Calculated properties

compound	symmetry	case	functional	net magnetization [μ_B/atom]
rhombohedral Al4Pt2Ti	R-3m, no. 166	(11-20) facet, 10.7 Å thick	DFT-HSE06	0.08